{"formula": "Si(110):H (1 H per top Si)", "case": "etch step (*Si)(*SiH)2SiH + HCl(g) → (*SiH)2SiHCl + *SiH (HCl breaking the Si-Si back bond), simulation cell of 1.25 nm²", "xc": "r2SCAN+rVV10", "Si-Cl distance at the transition state (a bond that the reaction forms) [Å]": 2.83, "Si-H distance at the transition state (a bond that the reaction forms) [Å]": 1.84, "Cl-H distance at the transition state (a bond that the reaction breaks) [Å]": 1.72, "Si-Si distance at the transition state (a bond that the reaction breaks) [Å]": 2.85, "lower bound on the transition state's imaginary frequency [cm-1]": 815}